Calculated properties

HSE06 run on InScN2 (P3m1), on the lattice of InAlN2 finished: computed Eg = 2.99 eV